When a Zn atom (bonded to 4 O; 3.84 Å from the defect) at interstitial H (charge -1; as H on metal; nearest metals Zn at 1.7 Å, In at 1.8 Å, In at 3.1 Å, Zn at 3.1 Å and In at 3.3 Å) in amorphous In-Zn oxide (In:Zn = 1:1) is calculated with LAK on r²SCAN geometries (remark: such values missed their lab check; a learned potential made the glass; usually not the lowest form at this charge; includes a lasting rearrangement of the glass), the ⁶⁷Zn C_Q is 25.7 MHz.
When Co(CH₂CHCH₂)(CO)₂(ads) → Co(CH₂CHCH₂)(CO)(ads) + CO(ads) on Co(0001) is calculated with harmonic transition-state theory on r²SCAN+rVV10//rev-vdW-DF2 (remark: the same calculation in rev-vdW-DF2 missed its lab check on barriers; its magnetic state may differ from rev-vdW-DF2's; the saddle has no imaginary mode on a rigid slab), the 200 °C forward rate constant, log10(k/s⁻¹) is 13.0, the 300 °C forward rate constant, log10(k/s⁻¹) is 13.1 and the 400 °C forward rate constant, log10(k/s⁻¹) is 13.1.
We ran DFT-LDA on Sc-doped wurtzite AlN with Sc on 8.33% of cation sites ((0001) film at -2% biaxial strain, one quasi-random Al44Sc4N48 cell, single domain) (remark: not checked against measurements) and found that its piezoelectric tensor component e33 is 1.43 C/m2, its piezoelectric tensor component e31 is -0.79 C/m2, its piezoelectric tensor component e15 is -0.49 C/m2 and its effective e31 of a clamped film is -1.28 C/m2.
When the reaction Ir(MeCp)(chd)* → Ir(cyclo[C(CH2)CHCHCHCH])(chd)* + H* on Ir(111) precovered with 7.4 O per nm² (1.61 nm² cell, chd: 1,3-cyclohexadiene) is calculated with RPBE//rev-vdW-DF2 (remark: an adsorbed state may be short-lived; the barrier may be too high, as the path starts above the reactants' lowest state; the reactant is unbound in this method, so this means little), the ETS − EIS, with the adsorbed reactant as initial state is 1.17 eV.
When an In atom (bonded to 5 O; to 6 O without the defect; 2.52 Å from the defect) at an O vacancy holding one H (charge +1; as H on metal; the missing O was bonded to 4 In; nearest metals In at 1.9 Å, In at 2.2 Å, In at 2.3 Å, In at 2.5 Å and In at 3.7 Å) in amorphous In2O3 is calculated with DFT (r2SCAN) (remark: such values missed their lab check, which had only other elements; a learned potential made the glass), the indium-115 quadrupolar coupling C_Q is -279 MHz and the asymmetry ηQ of the quadrupole coupling tensor is 0.29.
We ran B3LYP-D4/C-PCM on the first transition state in the aqueous cleavage of the Si-C bond of Si(CH3)2(OH)-CH3 (a cluster model of a low-k organosilicate) by HF (3 further explicit waters, etchant at 1 mol/L, dissociative path; at this point: Si-C breaks and H transfer) and found that its internuclear distance of the scissile Si–C bond to the leaving group is 2.059 Å and its imaginary frequency (absolute value) is 555 cm-1.
We ran optB88-vdW//rev-vdW-DF2 on CH2N adsorbed on Mo/N-terminated β-Mo2N(001) (remark: the same calculation in rev-vdW-DF2 missed its lab check) and found that its ΔEf (vs. CH₄(g), NH₃(g), H₂(g)) is 0.30 eV.
We ran PBEsol on r²SCAN geometries on a single interstitial La atom in a-SiBCN:H with 8% H (Fermi level at mid-gap) (remark: not checked against measurements; the glass is a bond-switching model; the guest binds to a flaw of the glass in some cells; this method may prefer other sites) and found that its stable charge state q is 1 e.
We ran DFT (r2SCAN) on an O atom (bonded to 3 In; 2.89 Å from the defect) at an O vacancy (charge +2; the missing O was bonded to 4 In; nearest metals In at 2.3 Å, In at 2.3 Å, In at 2.5 Å, In at 2.6 Å and Ga at 3.7 Å) in amorphous In-Ga-Zn-O (In:Ga:Zn = 4:1:1) (remark: not checked against measurements; a learned potential made the glass; without the cell's charged background, about 0.2 eV higher per unit of positive charge; with the core hole its sign may differ) and found that its initial-state ΔBE(O 1s) vs. the O mean in the defect-free film is -0.18 eV and its O 1s BE shift (initial state only, same atom, defective minus pristine) is 0.44 eV.
When an O vacancy (charge +1; the missing O was bonded to 2 In and 1 Ga; nearest metals In at 1.7 Å, Ga at 1.9 Å, In at 2.3 Å, Ga at 3.7 Å and Ga at 3.7 Å) in amorphous InGaZnO₄ (a-InGaZnO₄) is calculated with LAK on r²SCAN geometries (remark: not checked against measurements; a learned potential made the glass; this form is never the stable one in HSE06), the overall ESR hyperfine broadening from In, Ga and H nuclei (standard deviation σ) is 102.5 mT, the standard deviation σ of the entire In, Ga and H hyperfine pattern in ESR after removing the nucleus with the largest contribution is 33.0 mT and the unpaired-spin participation ratio relative to the cell size (about 170 atoms) is 0.066.
When the hydroxylated anatase TiO₂(001) surface bearing 4.7 terminal OH/nm², after 1.6 OH/nm² were substituted by Br (1.28 nm² cell) is calculated with r²SCAN+rVV10 (remark: a rebuilt layer, which a real surface needn't reach), the shift of the vacuum level from the unmodified surface, relative to the potential deep in the slab is 0.23 eV.
When gaseous SiH(NMe2)3 is calculated with PBE0-D3(BJ), the dipole moment of the molecule, μ is 0.65 D, the E_HOMO is -5.84 eV, the theoretical HOMO-LUMO energy gap is 5.58 eV, the vibrational zero-point energy is 676.4 kJ/mol, the S°_298 is 493 J/(mol K) and the calculated harmonic wavenumber of the strongest IR absorption band is 2979 cm-1.
When the Sn interstitial (Snᵢ) in sinoite (Si₂N₂O) (in the lowest form on its migration path) is calculated with hybrid DFT (HSE06) (remark: not checked against measurements), the Ω_rel at q = 0 is 13.6 Å3.
We ran CCSD(T)//ωB97X-D3(BJ) on the gas-phase DEA reaction TeOF₄ + e⁻ → TeOF₃ + F⁻ (remark: not checked against measurements) and found that its thermodynamic energy threshold E_thr at 0 K is 0.15 eV.
We ran DD-PBE0 on r²SCAN+rVV10 geometries on SrTiO₃ (perovskite, 4 f.u. cell, 3 Ba in place of Sr) (lowest arrangement found, (001) film at 0% biaxial strain, space group Pm) (remark: not checked against measurements; for one orientation of the dopants) and found that its theoretical bandgap is 3.73 eV.
We ran RPBE on GaN (P6₃mc, No. 186) (wurtzite structure, under a constant hydrostatic pressure of 8 GPa, in shear on (0001) along [1-100], other stresses relaxed, stress and strain counted from the hydrostatic state) and found that its Cauchy shear stress at 1.4% shear strain is 1.23 GPa, its Cauchy shear stress at 3.5% shear strain is 3.06 GPa, its Cauchy shear stress at 7% shear strain is 6.01 GPa, its Cauchy shear stress at 10.5% shear strain is 8.77 GPa, its Cauchy shear stress at 14% shear strain is 11.3 GPa and its Cauchy shear stress at 17.5% shear strain is 13.4 GPa.
We ran rev-vdW-DF2 on an ordered monolayer of the carboxylic acid C3H6O2 (R-COOH → RCOO* + ½ H2, R = ethyl) on pristine Mo(110) (3.58 molecules per nm², 1 per cell) (remark: this kind of calculation missed its lab check; such changes were mostly too negative; a carboxylate has bent over, and binds through its carbon too) and found that its work-function modification Δϕ due to the coating is -0.95 eV.
When perovskite SrTiO₃ with 1 N_O and 1 F_O substitutions in 8 formula units (lowest arrangement found, stress-free, space group P1) is calculated with DFT (PBEsol) (remark: not checked against measurements; its symmetry isn't settled), the wavenumber of the lowest-lying optic mode at the Brillouin-zone centre (40-atom cell, no LO–TO splitting) is 20 cm-1 and the highest long-wavelength optical phonon frequency (40-atom cell, no longitudinal-transverse splitting) is 951 cm-1.
We ran hybrid DFT (HSE06) on a complex of substitutional O_B and a neighboring H adatom in an isolated h-BN monolayer (remark: the same atoms are lower as another defect; such sites, shapes and spins missed their lab check) and found that its shortest O–N bond length, charge state 0 is 1.43 Å, its Bader partial charge on the O atom, cell charge 0 is -0.39 e, its shortest H–N bond length, charge state 0 is 1.00 Å, its Bader partial charge on the H atom, cell charge 0 is 0.40 e, its total spin magnetisation (q = -1) is 1 Bohr magnetons and its shortest O–N bond length, charge state -1 is 1.29 Å.
When an O atom (bonded to 1 In and 2 Ga; 3.77 Å from the defect) at interstitial H (charge -1; as H on metal; nearest metals Ga at 1.6 Å, Zn at 1.8 Å, Ga at 3.0 Å, Ga at 3.3 Å and Zn at 3.4 Å) in amorphous In-Ga-Zn-O (In:Ga:Zn = 1:3:2) is calculated with HSE06 on r²SCAN geometries (remark: such values missed their lab check; a learned potential made the glass; usually not the lowest form at this charge), the ¹⁷O QCC (C_Q) is 5.39 MHz.
We ran RPBE//rev-vdW-DF2 on surface-bound OH on the (211) facet of rhodium (1.07 nm² cell) and found that its adsorbate formation energy averaged over the layer, 15.9 nm⁻², with chemical potentials set by H₂O(g) and H₂(g) is 0.59 eV and its adsorbate formation energy averaged over the layer, 16.9 nm⁻², with chemical potentials set by H₂O(g) and H₂(g) is 0.65 eV.
When interstitial N in monoclinic HfO2 (P21/c) (net spin 1 μB at charge 0 and 0 μB at charge -1) is calculated with r²SCAN + one-dimensional multiphonon theory with HSE06 coupling (remark: the host also self-traps holes; from an extrapolated curve; other routes probably dominate; near or past the s-wave limit, so it only shows fast capture; depends on where the coupling is taken; such values missed their lab check badly, and real capture can be far faster), the hole capture cross section by direct multiphonon emission at 300 K for the defect in charge state -1 is 5.8e-14 cm².
We ran HSE06-D3(BJ)//r²SCAN+rVV10 on the reaction Cl* + MoO2Cl2 → MoO2Cl3* (bound by one of its O in the place of that Cl) on Cl-passivated Si(100)-2×1 with each dimer atom bonded to one Cl (1.18 nm² cell) (remark: not checked against measurements) and found that its final-state energy with products adsorbed, relative to reactants at infinite separation is -0.43 eV.
When Hf₀.₅Zr₀.₅O₂ (Pca2₁) ((001) film at +2% biaxial strain, one quasi-random Hf16Zr16O64 cell, uniform polarization reversal through the tetragonal structure) is calculated with DFT-LDA (remark: not checked against measurements; the tetragonal structure is no minimum here, so the path may pass by others), the spontaneous polarization Ps (half the switched charge along c) is 50.5 μC cm⁻².
We ran hybrid DFT (HSE06) on Y₂ReC₂ (Pnma, No. 62) (r2SCAN structure, axes b < a < c) and found that its ballistic-limit conductance per cross-sectional area, current crossing the (111) plane is 0.298 ×10¹⁵ S/m².
We ran r²SCAN+rVV10 on a Si atom (in C3H9NSi; bonded to N and C, and to O of the surface) of the adsorbed product of the step O-SiMe2(NMe2)* + H → O-SiMe(NMe2)* + CH4 (earlier: SiMe2(NMe2)2 binds at O-H and loses NMe2 as HNMe2) on (101) face of alpha-cristobalite SiO₂ carrying 4.9 hydroxyls per square nanometre as single silanols (coverage 0.61 per nm²) (remark: the product may have lower forms) and found that its length of the Si–N bond is 1.76 Å, its length of the Si–C bond is 1.86 Å, its r(Si_ads–O_surf) is 1.64 Å and its height along the surface normal, measured from the adsorbate-free slab's topmost heavy atom is 1.6 Å.
When the reaction C2H5* → H* + C2H4(g) (β-hydride elimination; the group's β H atom goes to a surface P atom that is bonded to its site) at the two atoms of one dimer (Ga-C2H5 and bare P) on otherwise clean GaP(001)-2×4 with mixed dimers (2.36 nm² cell) is calculated with transition-state theory on HSE06-D3(BJ)//r²SCAN+rVV10 (remark: not checked against measurements), the log k (base 10, s⁻¹), 400 °C is 5.8, the log k (base 10, s⁻¹), 550 °C is 7.1 and the log k (base 10, s⁻¹), 700 °C is 8.1.
We ran DFT (r2SCAN) on an In atom (bonded to 6 O at 2.07 to 2.38 Å) in amorphous In-Ga-Zn-O (In:Ga:Zn = 2:2:1) (defect-free, quenched sample 4) (remark: such values missed their lab check, which had only other elements; a learned potential made the glass) and found that its indium-115 quadrupolar coupling C_Q is 291 MHz and its asymmetry ηQ of the quadrupole coupling tensor is 0.24.
We ran RPBE//rev-vdW-DF2 on the (111) face of HfSi (Pnma, No. 62) (outer planes as cut: Si/Si/Hf/Si at depths of 0.0/0.4/1.0/1.2 Å, axes: 6.9 × 3.8 × 5.2 Å) (remark: not checked against measurements) and found that its specific surface energy (at mid-range chemical potentials) is 1.58 J/m².
We ran hybrid DFT (HSE06) on a Ca-on-Al substitution (Ca_Al) in corundum (Al₂O₃) (remark: a lower state may be missing; a further charge may be stable; not checked against measurements) and found that its lowest stable net charge is -1 e.
When the F-43m phase of InAs with Ge-for-As substitution at 6.25% of the As positions (doping level 1.1×10²¹ cm⁻³) (periodic array of neutral dopants, at the undoped r2SCAN+rVV10 lattice, no spin-orbit coupling) is calculated with HSE06 on r²SCAN geometries (remark: not checked against measurements), the Fermi level position below the valence band maximum of the undoped host at the same hole concentration with a jellium background is 0.299 eV.
We ran LDA on r²SCAN+rVV10 geometries on silicon substituted on the zirconium site at the 180° domain wall on (100) in ferroelectric Pca2_1 ZrO₂ (with the tetragonal pattern reversed and the polar layers in register, charge 0, defect at (0, 0, 0) of the non-polar parent's cell, one defect per 51 Å² of wall, wall moving with oxygen crossing the cation plane) (remark: not checked against measurements; the defect partly reverses its neighbours; the wall slides freely from some places; a well on the path isn't counted) and found that its highest overall energy barrier for domain-wall motion past the defect in the easier direction is 0.698 eV and its Ea for domain-wall motion past the defect (overall, hard direction) is 0.724 eV.